{"formula": "transition state of the gas-phase oxidative addition Ir(Me-amd)(CO) + CH3CH2I → Ir(Me-amd)(C2H5)I(CO)", "case": "singlet path; Me-amd: N,N'-dimethylacetamidinate", "xc": "ωB97X-D3(BJ)", "C···I separation in the bond undergoing cleavage [angstrom]": 2.36, "Mayer bond order (MBO) of the C–I bond being broken": 0.75, "Ir-C distance (forming bond) [angstrom]": 2.60, "Mayer's bond order for the nascent iridium-carbon bond": 0.27, "Ir-I distance (forming bond) [angstrom]": 2.60, "Mayer's bond order for the nascent iridium-iodine bond": 0.62}
{"formula": "oxidative addition Pt(CH3)2(CO)(g) + CH3CH2I(g) → Pt(C2H5)(CH3)2I(CO)(g)", "xc": "ωB97X-D3(BJ)", "remark": "the path may end in a higher isomer of the product", "C–I distance in the product (broken bond) [angstrom]": 4.23, "residual C···I Mayer bond order in the product after cleavage of that bond": 0.05, "newly formed Pt–C bond distance in the product [angstrom]": 2.06, "Mayer bond order between the newly bonded Pt and C atoms in the product": 0.85, "newly formed Pt–I bond distance in the product [angstrom]": 2.64, "Mayer bond order between the newly bonded Pt and I atoms in the product": 0.71}